First-principles data

tetragonal MgAs₄(100) on top of cubic Si(100), fit 2
functional: r2SCAN+rVV10
work of separation: 1.16 J/m²
shortest distance across: 2.37 Å
interface dipole: -0.443 eV

6H SiC(0001)B on top of t-ZrO₂(101)
functional: r2SCAN+rVV10
work of separation: 2.62 J/m²
shortest distance across: 1.74 Å
interface dipole: 1.73 eV

tetragonal InGaSb₂(001) [zincblende (100)] on top of tetragonal BaTiO₃(100)
functional: r2SCAN+rVV10
work of separation: 0.710 J/m²
shortest distance across: 2.24 Å
interface dipole: 0.278 eV

Cmcm NbB(010) on Fm-3m Ni(110), fit 2
functional: r2SCAN+rVV10
work of separation: 4.66 J/m²
shortest distance across: 2.13 Å

cubic CaSe(100) on top of hexagonal WSe₂(0001)
functional: r2SCAN+rVV10
work of separation: 0.326 J/m²
shortest distance across: 3.66 Å
interface dipole: -0.0676 eV

F-43m BeS(110) on R-3 ZnTiO3(01-15), fit 3
functional: r2SCAN+rVV10
work of separation: 0.918 J/m²
shortest distance across: 1.55 Å
interface dipole: 0.909 eV

orthorhombic Na₂S₅(110) on top of cubic Ge(110)
functional: r2SCAN+rVV10
work of separation: 0.855 J/m²
shortest distance across: 2.30 Å
interface dipole: -1.05 eV

NaCl-type InTe(100) on top of hexagonal Tm(101̄1)
functional: r2SCAN+rVV10
work of separation: 2.44 J/m²
shortest distance across: 2.95 Å
contact potential: 1.16 eV

tetragonal SnO(001) on top of cubic AlP(100)
functional: r2SCAN+rVV10
work of separation: 0.754 J/m²
shortest distance across: 2.82 Å
interface dipole: -1.20 eV

wolframite-type ZnWO₄(110) on top of rhombohedral B(112̄0)
functional: r2SCAN+rVV10
work of separation: 2.57 J/m²
shortest distance across: 1.43 Å
interface dipole: 0.356 eV

R-3m AgScO2(0001) on Fdd2 PtF4(100), fit 2
functional: r2SCAN+rVV10
work of separation: 1.37 J/m²
shortest distance across: 2.22 Å
interface dipole: -5.79 eV

orthorhombic ScGe₂(010) on top of 3C-Ag(100), fit 2
functional: r2SCAN+rVV10
work of separation: 2.22 J/m²
shortest distance across: 2.58 Å
contact potential: 0.749 eV

orthorhombic SrCO₃(001) on top of rhombohedral Al₄C₃(0001)
functional: r2SCAN+rVV10
work of separation: 0.603 J/m²
shortest distance across: 1.93 Å
interface dipole: -2.30 eV

cubic CeO₂(111) on top of trigonal Ge₂Sb₂Te₅(0001)
functional: r2SCAN+rVV10
work of separation: 0.309 J/m²
shortest distance across: 3.20 Å
interface dipole: 0.0554 eV

tetragonal MoO₂(100) on top of orthorhombic LiB₃O₅(100)
functional: r2SCAN+rVV10
remark: this method failed a lab check: work of separation
work of separation: 1.04 J/m²

Cmc21 WP2(111) on P-4m2 AlInP2(100) [zincblende (110)]
functional: r2SCAN+rVV10
remark: this method failed a lab check: work of separation
work of separation: 1.47 J/m²

face-centered cubic Rh(100) on top of cubic TiCoSb(100)
functional: r2SCAN+rVV10
remark: this method failed a lab check: work of separation
work of separation: 4.29 J/m²

half-Heusler TaRuSb(100) on top of cubic RbMnF₃(100)
functional: r2SCAN+rVV10
work of separation: 0.995 J/m²
shortest distance across: 2.21 Å
interface dipole: 0.190 eV

Pm-3n V3Sb(100) on Fm-3m Cu(110), fit 4
functional: r2SCAN+rVV10
work of separation: 3.40 J/m²
shortest distance across: 2.46 Å
contact potential: -0.960 eV

cubic Yb(110) on top of tetragonal MgF₂(110)
functional: r2SCAN+rVV10
remark: this method failed a lab check: work of separation
work of separation: 0.742 J/m²

fcc Co(100) on top of cubic SrO(100)
functional: r2SCAN+rVV10
remark: this method failed a lab check: work of separation
work of separation: 0.992 J/m²

face-centered cubic Pd(111) on top of monoclinic ScNbO₄(110)
functional: r2SCAN+rVV10
remark: this method failed a lab check: work of separation
work of separation: 1.16 J/m²

hexagonal Ti₂InN(0001) on top of rhombohedral Bi₂Se₃(0001)
functional: r2SCAN+rVV10
remark: this method failed a lab check: work of separation
work of separation: 3.17 J/m²

tetragonal Sn(100) on top of orthorhombic Hf₃AlN(001), fit 3
functional: r2SCAN+rVV10
work of separation: 2.33 J/m²
shortest distance across: 2.92 Å
contact potential: 0.495 eV